Relaxed structures from a DFT study of Bi on As's site at the As core of the Lomer edge dislocation in GaAs (F-43m)

They can include metastable forms and reference structures, such as a clean host or a free molecule. Learned potentials proposed many of the starting structures, and made any amorphous part.

The defect in the dipole's cell (As279BiGa280), relaxed in r2SCAN:
560
Lattice="19.9079 -20.1493 -2.0116 19.9108 20.1493 1.9971 0 0 16.0337" pbc="T T T"
Ga 19.953 -18.002 -0.007
As 22.046 -16.565 -0.008
As 18.081 -16.503 -0.007
Ga 24.429 -12.287 -0.009
Ga 20.44 -12.247 -0.007
Ga 16.545 -12.136 -0.006
Ga 12.63 -11.975 -0.004
As 26.508 -10.89 -0.011
As 18.532 -10.751 -0.006
As 22.453 -10.812 -0.009
As 10.614 -10.671 -0.004
As 14.637 -10.675 -0.005
Ga 8.632 -6.673 -0.003
Ga 12.596 -6.673 -0.005
Ga 16.495 -6.563 -0.006
Ga 20.362 -6.476 -0.008
Ga 24.368 -6.474 -0.012
Ga 28.447 -6.407 -0.027
Ga 32.578 -6.389 -0.007
As 10.614 -5.36 -0.004
As 6.728 -5.223 -0.003
As 14.501 -5.223 -0.005
As 18.351 -5.037 -0.007
As 22.311 -5.028 -0.008
As 26.344 -4.983 -0.012
As 34.717 -5.014 -0.035
As 30.486 -4.89 -0.028
Ga 9.399 -1.237 -0.004
Ga 11.833 -1.238 -0.004
Ga 5.557 -0.822 -0.002
Ga 15.675 -0.822 -0.006
Ga 1.547 -0.741 -0.002
Ga 19.687 -0.742 -0.008
Ga 23.722 -0.698 -0.011
Ga 37.335 -0.7 -0.02
Ga 27.811 -0.618 -0.021
As 19.561 -19.402 1.998
Ga 18.295 -15.087 1.998
Ga 22.258 -15.142 1.997
As 20.332 -13.668 1.997
As 24.346 -13.739 1.995
As 16.479 -13.512 1.999
Ga 18.529 -9.358 1.998
Ga 22.452 -9.367 1.995
Ga 26.495 -9.401 1.994
Ga 10.614 -9.329 2
Ga 14.625 -9.33 1.999
As 8.605 -8.015 2.001
As 12.622 -8.014 1.999
As 16.576 -7.931 1.999
As 20.468 -7.899 1.997
As 24.46 -7.932 1.995
As 28.503 -7.885 1.994
Ga 10.616 -4.028 2
Ga 6.849 -3.863 2.001
Ga 14.384 -3.863 2
Ga 18.151 -3.625 1.997
Ga 22.111 -3.598 1.996
Ga 34.953 -3.618 1.99
Ga 26.167 -3.531 1.994
Ga 30.317 -3.448 1.994
As 8.793 -2.511 2
As 12.439 -2.512 2.001
As 5.128 -2.212 2.003
As 16.105 -2.212 1.998
As 20.037 -2.147 1.997
As 24.031 -2.117 1.996
As 37.027 -2.12 1.991
As 28.142 -2.027 1.994
Bi 32.758 -2.046 1.992
Ga 8.184 1.91 2.002
Ga 13.048 1.909 1.999
Ga 4.056 2.098 2.004
Ga 17.178 2.097 1.997
Ga 21.191 2.144 1.996
Ga 25.13 2.206 1.996
Ga 35.929 2.225 1.991
Ga 28.798 2.68 1.994
Ga 32.263 2.693 1.993
As 10.616 3.104 2.001
As 6.241 3.466 2.002
As 14.992 3.465 1.999
As 19.097 3.582 1.998
As 23.069 3.635 1.997
As 26.774 3.93 1.995
As 34.284 3.945 1.992
As 30.525 4.285 1.994
Ga 8.598 7.714 2.001
Ga 12.633 7.714 2
Ga 16.712 7.861 1.998
Ga 20.705 7.894 1.997
Ga 24.597 8.006 1.995
Ga 28.508 8.175 1.994
As 10.615 9.237 2
As 14.631 9.259 1.999
As 18.692 9.329 1.998
As 22.611 9.393 1.996
As 26.501 9.473 1.995
Ga 24.645 13.586 1.995
Ga 16.781 13.65 1.982
Ga 20.778 13.67 1.997
As 18.828 15.117 1.997
As 22.788 15.112 1.997
Ga 19.953 -18 4.003
As 22.046 -16.564 4.001
As 18.087 -16.495 4.008
Ga 24.429 -12.287 4
Ga 20.441 -12.246 4.001
Ga 16.545 -12.136 4.004
Ga 12.629 -11.973 4.004
As 26.508 -10.89 4
As 18.532 -10.75 4.002
As 22.453 -10.812 4
As 10.613 -10.67 4.005
As 14.637 -10.674 4.003
Ga 8.632 -6.673 4.005
Ga 12.596 -6.672 4.003
Ga 16.495 -6.563 4.003
Ga 20.363 -6.476 4.001
Ga 24.369 -6.474 4.001
Ga 28.448 -6.406 4.015
Ga 32.579 -6.388 3.992
As 10.614 -5.36 4.005
As 6.727 -5.223 4.005
As 14.501 -5.223 4.004
As 18.351 -5.036 4.001
As 22.312 -5.028 4
As 26.344 -4.983 4
As 34.717 -5.012 4.016
As 30.487 -4.891 4.015
Ga 9.399 -1.238 4.005
Ga 11.833 -1.238 4.005
Ga 5.557 -0.822 4.008
Ga 15.675 -0.822 4.003
Ga 1.547 -0.741 4.01
Ga 19.687 -0.743 4.002
Ga 23.722 -0.698 4.002
Ga 37.335 -0.7 4.003
Ga 27.81 -0.618 4.008
As 7.752 0.53 4.007
As 13.48 0.529 4.003
As 3.681 0.696 4.009
As 17.552 0.694 4.002
As 21.582 0.744 4.001
As 25.618 0.818 4.002
As 35.47 0.852 4.019
As 29.287 1.344 4.003
As 31.773 1.392 4.022
Ga 10.616 4.63 4.005
Ga 6.402 4.909 4.007
Ga 14.831 4.907 4.003
Ga 18.885 5.005 4.002
Ga 22.852 5.051 4.001
Ga 26.681 5.305 3.999
Ga 34.375 5.315 3.999
Ga 30.524 5.584 3.999
As 8.581 6.21 4.005
As 12.651 6.21 4.004
As 16.795 6.408 4.003
As 20.815 6.472 4.002
As 24.666 6.629 3.999
As 28.513 6.842 3.998
As 32.535 6.842 3.998
Ga 10.611 10.74 4.005
Ga 14.646 10.748 4.004
Ga 18.692 10.774 4.003
Ga 22.613 10.787 4
Ga 26.514 10.819 3.999
As 16.684 12.211 4.003
As 20.672 12.246 4.001
As 24.562 12.218 3.999
As 12.629 12.262 4.004
Ga 22.994 16.524 4.001
Ga 19.04 16.551 4.002
As 21.111 18.003 4.001
Ga 33.283 -0.522 4.13
As 19.555 -19.402 6.006
Ga 18.298 -15.083 6.011
Ga 22.258 -15.141 6.006
As 20.334 -13.666 6.007
As 24.346 -13.739 6.004
As 16.48 -13.509 6.01
Ga 18.529 -9.357 6.006
Ga 22.452 -9.367 6.005
Ga 26.492 -9.406 6.008
Ga 10.613 -9.327 6.008
Ga 14.625 -9.328 6.007
As 8.604 -8.014 6.01
As 12.622 -8.013 6.008
As 16.577 -7.93 6.007
As 20.47 -7.898 6.005
As 24.461 -7.933 6.005
As 28.5 -7.896 6.014
Ga 10.614 -4.028 6.009
Ga 6.845 -3.863 6.01
Ga 14.385 -3.863 6.008
Ga 18.158 -3.625 6.006
Ga 22.127 -3.597 6.004
Ga 26.214 -3.524 6.002
Ga 34.835 -3.519 6.002
Ga 30.513 -3.362 6.002
As 8.79 -2.511 6.009
As 12.439 -2.513 6.01
As 5.121 -2.214 6.011
As 16.109 -2.213 6.006
As 20.046 -2.148 6.006
As 24.055 -2.119 6.005
As 36.996 -2.119 6.003
As 28.216 -2.025 6.006
As 32.835 -2.015 6.042
Ga 8.184 1.909 6.011
Ga 13.048 1.909 6.008
Ga 4.056 2.098 6.013
Ga 17.178 2.097 6.006
Ga 21.19 2.145 6.006
Ga 25.128 2.207 6.007
Ga 35.944 2.232 6.016
Ga 28.793 2.685 6.006
Ga 32.253 2.723 6.017
As 10.616 3.104 6.009
As 6.241 3.466 6.011
As 14.992 3.465 6.008
As 19.097 3.582 6.006
As 23.067 3.636 6.006
As 26.769 3.934 6.005
As 34.289 3.948 6.007
As 30.51 4.301 6.014
Ga 8.598 7.714 6.01
Ga 12.633 7.714 6.009
Ga 16.712 7.861 6.008
Ga 20.705 7.895 6.006
Ga 24.597 8.007 6.004
Ga 28.508 8.176 6.003
As 10.615 9.237 6.01
As 14.631 9.259 6.008
As 18.692 9.329 6.008
As 22.61 9.394 6.004
As 26.5 9.474 6.003
Ga 24.645 13.587 6.003
Ga 16.78 13.652 6.025
Ga 20.777 13.67 6.007
As 18.827 15.117 6.006
As 22.788 15.112 6.005
Ga 19.95 -18.001 8.01
As 22.044 -16.565 8.009
As 18.077 -16.504 8.009
Ga 24.429 -12.288 8.01
Ga 20.443 -12.243 8.01
Ga 16.547 -12.131 8.011
Ga 12.63 -11.968 8.012
As 26.508 -10.893 8.01
As 22.455 -10.81 8.009
As 10.612 -10.667 8.013
As 14.638 -10.671 8.012
As 18.534 -10.748 8.011
Ga 8.631 -6.673 8.014
Ga 12.596 -6.672 8.012
Ga 16.497 -6.562 8.012
Ga 20.367 -6.475 8.009
Ga 24.376 -6.471 8.008
Ga 28.466 -6.384 8.007
Ga 32.583 -6.382 8.005
As 10.613 -5.36 8.013
As 6.726 -5.223 8.014
As 14.502 -5.223 8.012
As 18.354 -5.036 8.01
As 22.318 -5.028 8.009
As 26.355 -4.978 8.007
As 34.696 -4.98 8.004
As 30.524 -4.859 8.006
Ga 9.398 -1.238 8.013
Ga 11.832 -1.238 8.013
Ga 5.553 -0.823 8.016
Ga 15.677 -0.822 8.011
Ga 1.541 -0.742 8.017
Ga 19.691 -0.743 8.01
Ga 23.727 -0.699 8.009
Ga 37.325 -0.695 8.005
Ga 27.82 -0.618 8.009
Ga 33.235 -0.617 8.028
As 7.749 0.529 8.015
As 13.481 0.528 8.011
As 3.677 0.694 8.017
As 17.554 0.694 8.01
As 21.586 0.743 8.009
As 25.623 0.817 8.009
As 35.435 0.826 8.006
As 29.287 1.346 8.008
As 31.775 1.354 8.005
Ga 10.616 4.63 8.014
Ga 6.402 4.908 8.015
Ga 14.831 4.907 8.012
Ga 18.884 5.005 8.011
Ga 22.851 5.051 8.01
Ga 26.679 5.308 8.009
Ga 34.374 5.319 8.009
Ga 30.518 5.597 8.016
As 8.581 6.21 8.014
As 12.651 6.209 8.013
As 16.795 6.408 8.012
As 20.814 6.472 8.01
As 24.664 6.631 8.009
As 28.507 6.85 8.012
As 32.534 6.846 8.008
Ga 10.615 10.74 8.015
Ga 14.642 10.748 8.014
Ga 18.696 10.768 8.017
Ga 22.613 10.787 8.009
Ga 26.512 10.821 8.006
As 16.688 12.198 8.024
As 20.672 12.245 8.011
As 24.561 12.219 8.007
As 12.629 12.268 8.013
Ga 19.016 16.549 8.01
Ga 22.983 16.524 8.009
As 21.095 18.001 8.009
As 19.555 -19.402 10.014
Ga 18.298 -15.083 10.008
Ga 22.257 -15.142 10.012
As 20.334 -13.666 10.011
As 24.345 -13.742 10.012
As 16.479 -13.509 10.013
Ga 18.531 -9.356 10.015
Ga 22.454 -9.366 10.013
Ga 26.498 -9.399 10.011
Ga 10.613 -9.327 10.018
Ga 14.626 -9.328 10.017
As 8.604 -8.014 10.019
As 12.622 -8.013 10.017
As 16.578 -7.93 10.016
As 20.471 -7.898 10.014
As 24.464 -7.931 10.012
As 28.51 -7.881 10.01
Ga 10.614 -4.028 10.017
Ga 6.844 -3.862 10.018
Ga 14.386 -3.862 10.017
Ga 18.159 -3.624 10.014
Ga 22.129 -3.596 10.013
Ga 26.221 -3.521 10.011
Ga 34.83 -3.523 10.008
Ga 30.524 -3.363 10.01
As 8.79 -2.511 10.017
As 12.439 -2.513 10.018
As 5.12 -2.214 10.02
As 16.11 -2.213 10.015
As 20.048 -2.149 10.014
As 24.058 -2.119 10.013
As 36.991 -2.117 10.008
As 28.223 -2.024 10.011
As 32.826 -2.025 10.01
Ga 8.183 1.908 10.019
Ga 13.048 1.908 10.016
Ga 4.054 2.097 10.021
Ga 17.179 2.096 10.014
Ga 21.192 2.144 10.013
Ga 25.13 2.206 10.013
Ga 35.927 2.215 10.007
Ga 28.795 2.684 10.011
Ga 32.26 2.692 10.009
As 10.616 3.103 10.017
As 6.24 3.465 10.019
As 14.992 3.464 10.016
As 19.097 3.581 10.014
As 23.069 3.634 10.013
As 26.771 3.933 10.011
As 34.284 3.941 10.009
As 30.524 4.286 10.01
Ga 8.599 7.713 10.019
Ga 12.633 7.712 10.018
Ga 16.711 7.86 10.016
Ga 20.706 7.893 10.016
Ga 24.596 8.008 10.013
Ga 28.502 8.186 10.012
As 10.616 9.237 10.019
As 14.63 9.259 10.017
As 18.693 9.326 10.019
As 22.609 9.394 10.013
As 26.495 9.48 10.012
Ga 24.643 13.587 10.012
Ga 16.767 13.674 10.017
Ga 20.774 13.67 10.015
As 18.824 15.119 10.015
As 22.785 15.112 10.014
Ga 19.953 -18.001 12.017
As 22.046 -16.565 12.017
As 18.088 -16.495 12.011
Ga 24.429 -12.288 12.015
Ga 20.44 -12.246 12.017
Ga 16.546 -12.136 12.018
Ga 12.629 -11.973 12.02
As 26.507 -10.893 12.012
As 18.533 -10.751 12.019
As 22.453 -10.812 12.016
As 10.613 -10.67 12.022
As 14.637 -10.675 12.02
Ga 8.632 -6.673 12.023
Ga 12.596 -6.672 12.021
Ga 16.497 -6.562 12.02
Ga 20.366 -6.475 12.018
Ga 24.376 -6.471 12.016
Ga 28.466 -6.384 12.013
Ga 32.583 -6.382 12.013
As 10.614 -5.36 12.022
As 6.726 -5.223 12.023
As 14.502 -5.223 12.021
As 18.354 -5.036 12.019
As 22.318 -5.028 12.017
As 26.355 -4.978 12.015
As 34.696 -4.98 12.012
As 30.524 -4.858 12.014
Ga 9.398 -1.238 12.021
Ga 11.832 -1.238 12.022
Ga 5.553 -0.822 12.024
Ga 15.677 -0.822 12.019
Ga 1.541 -0.742 12.025
Ga 19.691 -0.743 12.018
Ga 23.728 -0.699 12.016
Ga 37.324 -0.694 12.01
Ga 27.82 -0.617 12.013
Ga 33.236 -0.615 11.99
As 7.749 0.529 12.023
As 13.481 0.528 12.02
As 3.677 0.694 12.025
As 17.554 0.694 12.018
As 21.586 0.743 12.017
As 25.623 0.817 12.017
As 35.435 0.828 12.008
As 29.288 1.346 12.013
As 31.776 1.355 12.013
Ga 10.616 4.628 12.021
Ga 6.402 4.907 12.023
Ga 14.83 4.905 12.02
Ga 18.885 5.004 12.018
Ga 22.853 5.05 12.017
Ga 26.68 5.308 12.015
Ga 34.374 5.32 12.008
Ga 30.518 5.597 12.005
As 8.582 6.208 12.022
As 12.651 6.207 12.021
As 16.795 6.406 12.02
As 20.816 6.469 12.018
As 24.664 6.63 12.016
As 28.507 6.85 12.011
As 32.534 6.846 12.011
Ga 10.617 10.743 12.022
Ga 14.643 10.75 12.02
Ga 18.69 10.776 12.02
Ga 22.611 10.787 12.017
Ga 26.511 10.821 12.018
As 16.68 12.213 12.02
As 20.67 12.246 12.019
As 24.56 12.219 12.017
As 12.63 12.269 12.021
Ga 22.981 16.524 12.018
Ga 19.011 16.553 12.019
As 21.092 18.001 12.018
As 19.561 -19.402 14.022
Ga 18.296 -15.087 14.022
Ga 22.258 -15.142 14.021
As 20.332 -13.669 14.022
As 24.346 -13.74 14.02
As 16.479 -13.512 14.024
Ga 18.529 -9.358 14.023
Ga 22.451 -9.368 14.02
Ga 26.492 -9.406 14.014
Ga 10.614 -9.329 14.026
Ga 14.625 -9.33 14.024
As 8.605 -8.015 14.027
As 12.622 -8.014 14.025
As 16.577 -7.931 14.024
As 20.469 -7.899 14.021
As 24.46 -7.934 14.018
As 28.5 -7.895 14.008
Ga 10.615 -4.028 14.026
Ga 6.845 -3.862 14.027
Ga 14.386 -3.862 14.025
Ga 18.158 -3.624 14.023
Ga 22.127 -3.597 14.021
Ga 26.214 -3.524 14.02
Ga 34.835 -3.52 14.015
Ga 30.514 -3.362 14.018
As 8.791 -2.511 14.026
As 12.439 -2.512 14.026
As 5.121 -2.213 14.029
As 16.109 -2.213 14.023
As 20.046 -2.148 14.022
As 24.055 -2.119 14.02
As 36.996 -2.119 14.013
As 28.217 -2.025 14.016
As 32.836 -2.015 13.976
Ga 8.184 1.909 14.027
Ga 13.048 1.908 14.024
Ga 4.056 2.098 14.028
Ga 17.178 2.097 14.022
Ga 21.19 2.144 14.021
Ga 25.128 2.207 14.02
Ga 35.945 2.233 13.998
Ga 28.794 2.685 14.015
Ga 32.254 2.724 14.002
As 10.616 3.103 14.026
As 6.241 3.466 14.027
As 14.991 3.464 14.024
As 19.097 3.581 14.023
As 23.068 3.635 14.022
As 26.769 3.933 14.018
As 34.289 3.949 14.01
As 30.511 4.302 14.006
Ga 8.599 7.713 14.025
Ga 12.633 7.712 14.024
Ga 16.711 7.86 14.023
Ga 20.707 7.892 14.021
Ga 24.597 8.006 14.021
Ga 28.508 8.176 14.02
As 10.616 9.237 14.024
As 14.63 9.258 14.023
As 18.693 9.326 14.02
As 22.611 9.393 14.021
As 26.5 9.474 14.021
Ga 24.643 13.587 14.021
Ga 16.767 13.674 14.022
Ga 20.774 13.671 14.023
As 18.824 15.119 14.022
As 22.785 15.112 14.022
Ga 33.283 -0.521 15.888
As 7.752 0.53 16.032
As 13.48 0.529 16.028
As 3.682 0.696 16.033
As 17.552 0.694 16.026
As 21.583 0.744 16.025
As 25.619 0.818 16.024
As 35.47 0.853 15.996
As 29.288 1.345 16.018
As 31.773 1.393 15.997
Ga 10.616 4.63 16.03
Ga 6.402 4.908 16.031
Ga 14.831 4.907 16.028
Ga 18.885 5.005 16.027
Ga 22.852 5.05 16.026
Ga 26.681 5.305 16.024
Ga 34.375 5.315 16.018
Ga 30.524 5.584 16.022
As 8.581 6.21 16.03
As 12.651 6.209 16.029
As 16.795 6.407 16.028
As 20.815 6.472 16.027
As 24.666 6.628 16.025
As 28.513 6.842 16.024
As 32.535 6.842 16.021
Ga 10.615 10.74 16.028
Ga 14.642 10.747 16.027
Ga 18.696 10.768 16.022
Ga 22.613 10.787 16.025
Ga 26.514 10.819 16.025
As 16.688 12.198 16.015
As 20.672 12.245 16.026
As 24.563 12.218 16.025
As 12.629 12.268 16.028
Ga 19.016 16.55 16.027
Ga 22.983 16.524 16.027
As 21.095 18.002 16.026
